DFT results

PBE run on YZnGaO4 [R3m, No. 160], +1.6% biaxial strain in the (10-10) plane finished: average electron effective mass = 0.32 m_e